* alpha-alumina, P substitutional on Al (P$_\text{Al}$), charge -1, spin 1/2, about C3 symmetry, nucleus: O with 3 Al at 1.78 to 1.88 Å, 2.62 Å from the atom with the most spin, mean of 3 alike: hybrid DFT (HSE06) a$_{iso}$(¹⁷O) -18.3 MHz, oxygen-17 anisotropic hyperfine constant b, defined by A∥ = a + 2b -4.31 MHz, C$_{Q}$(¹⁷O) 3.05 MHz, EFG asymmetry (V$_{xx}$ − V$_{yy}$)/V$_{zz}$ 0.65, local spin population from Voronoi analysis 0.030 electrons, spin-up minus spin-down s occupation in the atom's PAW sphere 0.002 electrons
* rutile germanium dioxide, germanium–oxygen divacancy (V$_\text{Ge}$–V$_\text{O}$), charge -1, spin 1/2, about Cs symmetry, nucleus: O with 3 Ge at 1.87 to 1.92 Å, 2.65 Å from the atom with the most spin, mean of 2 alike: PBEsol on HSE06 geometries a$_{iso}$(¹⁷O) -0.53 MHz, oxygen-17 anisotropic hyperfine constant b, defined by A∥ = a + 2b -5.11 MHz, C$_{Q}$(¹⁷O) 7.07 MHz, local spin population from Voronoi analysis 0.029 electrons
* wurtzite zinc oxide, defect pair of a missing Zn atom and a H interstitial defect (V$_\text{Zn}$–H$_\text{i}$), charge 0, spin 1/2, about C1 symmetry, nucleus: O with 4 Zn at 1.96 to 1.99 Å, 3.03 Å from the atom with the most spin: PBEsol on HSE06 geometries a$_{iso}$(¹⁷O) -0.78 MHz, oxygen-17 anisotropic hyperfine constant b, defined by A∥ = a + 2b -5.82 MHz, C$_{Q}$(¹⁷O) -0.63 MHz, local spin population from Voronoi analysis 0.034 electrons
* monoclinic HfO2 [P21/c], F on O's site next to a vacancy of O, charge -2, spin 1/2, on the O site with 4 Hf at a mean 2.20 Å and the O site with 3 Hf at a mean 2.08 Å, about C1 symmetry, nucleus: O with 4 Hf at 2.08 to 2.26 Å, 2.13 Å from the atom with the most spin: PBEsol on HSE06 geometries a$_{iso}$(¹⁷O) -2.98 MHz, oxygen-17 anisotropic hyperfine constant b, defined by A∥ = a + 2b -4.48 MHz, C$_{Q}$(¹⁷O) -1.06 MHz, local spin population from Voronoi analysis 0.064 electrons
* IGZO [#10], Pt substitutional on Ga (Pt$_\text{Ga}$), Ga and Zn ordered in rows, charge 0, spin 1/2, about Cs symmetry, nucleus: O with 1 Ga at 1.83 Å, 1 Zn at 2.01 Å and 1 Pt at 2.02 Å, 2.02 Å from the atom with the most spin, mean of 2 alike: hybrid DFT (HSE06) a$_{iso}$(¹⁷O) -4.42 MHz, oxygen-17 anisotropic hyperfine constant b, defined by A∥ = a + 2b -7.94 MHz, C$_{Q}$(¹⁷O) 6.00 MHz, EFG asymmetry (V$_{xx}$ − V$_{yy}$)/V$_{zz}$ 0.66, local spin population from Voronoi analysis 0.045 electrons, spin-up minus spin-down s occupation in the atom's PAW sphere 0.001 electrons
* rutile tin dioxide [#136], defect pair of a F substitutional on O and a missing Sn atom (F$_\text{O}$–V$_\text{Sn}$), charge -2, spin 1/2, about C1 symmetry, nucleus: O with 3 Sn at 2.07 to 2.08 Å, 2.63 Å from the atom with the most spin: PBEsol on HSE06 geometries a$_{iso}$(¹⁷O) -8.11 MHz, oxygen-17 anisotropic hyperfine constant b, defined by A∥ = a + 2b -16.5 MHz, C$_{Q}$(¹⁷O) 5.00 MHz, local spin population from Voronoi analysis 0.101 electrons
* β-Si3N4 [P63/m], C on Si's site next to interstitial O, charge -1, spin 1/2, about C1 symmetry, nucleus: O with 1 C at 1.22 Å, part of the defect, 4.3 Å from the atom with the most spin: hybrid DFT (HSE06) (remark: this charge is never the stable one) a$_{iso}$(¹⁷O) 0.07 MHz, oxygen-17 anisotropic hyperfine constant b, defined by A∥ = a + 2b -0.12 MHz, C$_{Q}$(¹⁷O) 9.11 MHz, EFG asymmetry (V$_{xx}$ − V$_{yy}$)/V$_{zz}$ 0.24, local spin population from Voronoi analysis 0.000 electrons
* α-quartz silica [#154], defect pair of an As substitutional on Si and a H interstitial defect (As$_\text{Si}$–H$_\text{i}$), charge +1, spin 1/2, about C1 symmetry, nucleus: O with 1 Si at 1.66 Å and 1 As at 1.71 Å, 1.71 Å from the atom with the most spin: PBEsol on HSE06 geometries (remark: this charge is never the stable one) a$_{iso}$(¹⁷O) -37.6 MHz, oxygen-17 anisotropic hyperfine constant b, defined by A∥ = a + 2b -19.5 MHz, C$_{Q}$(¹⁷O) -7.52 MHz, local spin population from Voronoi analysis 0.110 electrons
* bixbyite In2O3 [Ia-3], Si on In's site next to interstitial O, charge 0, spin 1/2, on the In site with 6 O at a mean 2.19 Å, about C1 symmetry, nucleus: O with 1 Si at 1.62 Å and 1 In at 2.47 Å, part of the defect, 2.09 Å from the atom with the most spin: hybrid DFT (HSE06) (remark: this charge is never the stable one) a$_{iso}$(¹⁷O) -134 MHz, oxygen-17 anisotropic hyperfine constant b, defined by A∥ = a + 2b -46.2 MHz, local spin population from Voronoi analysis 0.276 electrons, spin-up minus spin-down s occupation in the atom's PAW sphere 0.018 electrons, p contribution to the site's PAW-sphere spin magnetisation 0.242 electrons
* β-Ga2O3 [C2/m], Al on Ga's site next to a vacancy of Ga, charge -1, spin 1, on the Ga site with 4 O at a mean 1.84 Å and the Ga site with 4 O at a mean 1.84 Å, about C2h symmetry, nucleus: O with 4 Ga at 1.88 to 2.10 Å, 2.73 Å from the atom with the most spin, mean of 4 alike: DD-PBE0 on HSE06 geometries a$_{iso}$(¹⁷O) -2.37 MHz, oxygen-17 anisotropic hyperfine constant b, defined by A∥ = a + 2b -2.36 MHz, C$_{Q}$(¹⁷O) -2.28 MHz, local spin population from Voronoi analysis 0.024 electrons
* rutile titanium dioxide [#136], Fe substitutional on Ti (Fe$_\text{Ti}$), charge +1, spin 3/2, about C2v symmetry, nucleus: O with 3 Ti at 1.88 to 2.20 Å, 4.34 Å from the atom with the most spin: r2SCAN on HSE06 geometries (remark: this charge is never the stable one; the ground state is unsure; in a test radical the isotropic part was over 25% off the all-electron value) a$_{iso}$(¹⁷O) 0.34 MHz, oxygen-17 anisotropic hyperfine constant b, defined by A∥ = a + 2b 0.28 MHz
* HZO [#7], Sb substitutional on Hf (Sb$_\text{Hf}$), polar orthorhombic phase, Hf and Zr in alternate (001) planes, charge -2, spin 1/2, about C1 symmetry, nucleus: O with 2 Zr at 2.00 to 2.23 Å and 1 Hf at 2.11 Å, 2.23 Å from the atom with the most spin: DD-PBE0 on HSE06 geometries (remark: this charge is never the stable one; a lower, rearranged state exists) a$_{iso}$(¹⁷O) -11.8 MHz, oxygen-17 anisotropic hyperfine constant b, defined by A∥ = a + 2b -3.65 MHz, C$_{Q}$(¹⁷O) 1.64 MHz, local spin population from Voronoi analysis 0.059 electrons
* monoclinic zirconia, oxygen–zirconium divacancy (V$_\text{O}$–V$_\text{Zr}$), charge -3, spin 1/2, on the O site with 3 Zr at a mean 2.09 Å, about C1 symmetry, nucleus: O with 4 Zr at 2.16 to 2.28 Å, 2.25 Å from the atom with the most spin: hybrid DFT (HSE06) a$_{iso}$(¹⁷O) -8.29 MHz, oxygen-17 anisotropic hyperfine constant b, defined by A∥ = a + 2b -1.67 MHz, local spin population from Voronoi analysis 0.013 electrons, spin-up minus spin-down s occupation in the atom's PAW sphere 0.001 electrons, p contribution to the site's PAW-sphere spin magnetisation 0.006 electrons
* 4H-silicon carbide [#186], defect pair of an O substitutional on C and a missing Si atom (O$_\text{C}$–V$_\text{Si}$), 4H polytype, charge 0, spin 1, on the hexagonal site of C and the quasi-cubic site of Si, about Cs symmetry, nucleus: O with 3 Si at 1.83 Å, part of the defect, 3.49 Å from the atom with the most spin: hybrid DFT (HSE06) a$_{iso}$(¹⁷O) 1.25 MHz, oxygen-17 anisotropic hyperfine constant b, defined by A∥ = a + 2b 0.14 MHz, C$_{Q}$(¹⁷O) 6.93 MHz, EFG asymmetry (V$_{xx}$ − V$_{yy}$)/V$_{zz}$ 0.05, local spin population from Voronoi analysis 0.002 electrons, p contribution to the site's PAW-sphere spin magnetisation 0.001 electrons
* diamond cubic silicon, defect pair of Zn at a substitutional site and an O interstitial defect (Zn$_\text{Si}$–O$_\text{i}$), charge -1, spin 1/2, about Cs symmetry, nucleus: O with 2 Si at 1.63 Å, part of the defect, 1.63 Å from the atom with the most spin: hybrid DFT (HSE06) a$_{iso}$(¹⁷O) -36.0 MHz, oxygen-17 anisotropic hyperfine constant b, defined by A∥ = a + 2b -6.40 MHz, C$_{Q}$(¹⁷O) -5.32 MHz, EFG asymmetry (V$_{xx}$ − V$_{yy}$)/V$_{zz}$ 0.32, local spin population from Voronoi analysis 0.046 electrons, spin-up minus spin-down s occupation in the atom's PAW sphere 0.004 electrons
* Si2N2O [Cmc21], C on N's site next to a vacancy of O, charge +2, spin 1/2, about C1 symmetry, nucleus: O with 2 Si at 1.61 to 1.63 Å, 2.77 Å from the atom with the most spin: r2SCAN on HSE06 geometries (remark: in a test radical the isotropic part was over 25% off the all-electron value) a$_{iso}$(¹⁷O) -20.4 MHz, oxygen-17 anisotropic hyperfine constant b, defined by A∥ = a + 2b -3.74 MHz
* tetragonal strontium titanate [#140], Al substitutional on Ti (Al$_\text{Ti}$), charge 0, spin 1/2, about C1 symmetry, nucleus: O with 1 Al at 1.92 Å, 1 Ti at 2.16 Å and 3 Sr at 2.75 to 2.81 Å, with the most spin: PBEsol on HSE06 geometries (remark: this charge is never the stable one; some of the distortion may be the host's own) a$_{iso}$(¹⁷O) -15.7 MHz, oxygen-17 anisotropic hyperfine constant b, defined by A∥ = a + 2b -59.7 MHz, C$_{Q}$(¹⁷O) -6.16 MHz, local spin population from Voronoi analysis 0.406 electrons
* MgO [Fm-3m], interstitial H next to interstitial H, charge +1, spin 1/2, about D2h symmetry, nucleus: O with 6 Mg at 2.07 to 2.16 Å, 3.07 Å from the atom with the most spin, mean of 4 alike: PBEsol on HSE06 geometries (remark: this charge is never the stable one) a$_{iso}$(¹⁷O) -14.3 MHz, oxygen-17 anisotropic hyperfine constant b, defined by A∥ = a + 2b -2.64 MHz, C$_{Q}$(¹⁷O) -0.23 MHz, local spin population from Voronoi analysis 0.017 electrons